DFT results

At the r²SCAN+rVV10//rev-vdW-DF2 level, the step in which adsorbed Al(CH3)3 and adsorbed RuCl2(CO)3 react to give adsorbed Al(CH3)3Cl and adsorbed RuCl(CO)3 on Al-terminated RuAl(100) (remark: the same calculation in rev-vdW-DF2 missed its lab check; no saddle, as the path falls straight to the products; the top lies below the separated reactants or products) shows an Ea along the proposed path (from separately adsorbed reactants) of -0.03 eV.

At the RPBE//rev-vdW-DF2 level, the reaction acac* + HI* → Hacac* + I* on Rh(111) (Hacac: acetylacetone (enol), acac: acetylacetonate) (remark: no saddle, as the path falls straight to the products) shows an Ea along the proposed path (from separately adsorbed reactants) of 0.12 eV.

At the RPBE//rev-vdW-DF2 level, the surface step Al(C2H5)2* + RhCl3* → Al(C2H5)2Cl* + RhCl2* on the Al/Rh-terminated (110) face of RhAl (remark: no saddle, as the path falls straight to the products; the top lies below the separated reactants or products) shows an Ea along the proposed path (from separately adsorbed reactants) of -0.01 eV.

At the r²SCAN+rVV10//rev-vdW-DF2 level, the reaction H2* + Br* → HBr* + H* on Mo(110) precovered with 3.6 Br per nm² (1.12 nm² cell) (remark: the same calculation in rev-vdW-DF2 missed its lab check on clean surfaces' barriers; no saddle was found on the path) shows an Ea along the proposed path (from separately adsorbed reactants) of 1.99 eV and a proposed-path peak energy vs. separately adsorbed products of 0.59 eV.

According to optB88-vdW//rev-vdW-DF2, the reaction Al(C2H5)3F* + TiF3* → Al(C2H5)2F* + Ti(C2H5)F3* on Al-terminated Al3Ti(110) (remark: the same calculation in rev-vdW-DF2 missed its lab check; no saddle was found on the path) has an Ea along the proposed path (from separately adsorbed reactants) of 0.11 eV.

According to optB88-vdW//rev-vdW-DF2, the reaction Ir(CH2CHCHCH2)(Cp)* + O* → Ir(CH2CHCCH2)(Cp)* + OH* on Ir(111) (remark: the same calculation in rev-vdW-DF2 missed its lab check; a lower path, on which other bonds change too, may exist; no saddle was found on the path) has an Ea along the proposed path (from separately adsorbed reactants) of 0.51 eV.